Computed values

Calculations on Na4SrLa3Ta2V6O24 (space group R32, no. 155) (u: 2.9, j: 0.36, bands: r2scan, kelvin: 600) with r2SCAN+DMFT on the frontier bands at 600 K with U = 2.9 eV and J = 0.36 eV yield an instantaneous local moment √⟨m_z²⟩ from DMFT for the frontier bands of 1.13 Bohr magnetons. With r2SCAN+DMFT on the frontier bands at 600 K, we obtain for V2O3 (space group Pbcn) (bands: r2scan, kelvin: 600) an instantaneous local moment √⟨m_z²⟩ from DMFT for the frontier bands of 1.98 Bohr magnetons. Calculations on cubic perovskite BaMoO3 (space group Pm-3m) (bands: r2scan, kelvin: 600) with r2SCAN+DMFT on the frontier bands at 600 K yield an instantaneous local moment √⟨m_z²⟩ from DMFT for the frontier bands of 1.49 Bohr magnetons. With r2SCAN+DMFT on the frontier bands at 600 K, we obtain for CaNbSe3 (space group R-3, no. 148) (bands: r2scan, kelvin: 600) an instantaneous local moment √⟨m_z²⟩ from DMFT for the frontier bands of 1.02 Bohr magnetons.